DFT results

According to PET-OMat-S (machine-learned potential), GeN<sub>8</sub>Si<sub>3</sub>Zr<sub>2</sub> in R-3m has an elastic-constant Debye temperature T<sub>D</sub> of 556.4 K.